First-principles data

formula, symmetry, functional, density of states N(E) averaged over approximately EF ± 0.4 eV [states/eV per atom]
SrIr2Ge2, Fmmm, HSE06 hybrid DFT, 0.212